[TASK] tin on the zinc site near the interface of a-Al₂O₃ on a-InGaZn₄O₇, 3-coordinated site (all O) in amorphous Al₂O₃, 0.3 Å away from interface 2 (remark: one site in one model; a metastable level in HSE06; the same calculation in HSE06 missed its lab check): Et − Ev (+2/+1), a-InGaZn₄O₇ = 1.25 eV, Et − Ev (+1/0), a-InGaZn₄O₇ = 1.09 eV
[TASK] chlorine interstitial close to the amorphous HfO₂/amorphous InGaZn₄O₇ interface, 3.2 Å into the amorphous InGaZn4O7 from interface 2, bonded to 3 Hf + 1 In + 1 Zn at charge +3, bonded to 2 Zn at charge -1 (remark: one site in one model; a metastable level in HSE06; the glass itself may hold the carrier; the same calculation in HSE06 missed its lab check): Et − Ev (0/-1), a-InGaZn₄O₇ = 0.31 eV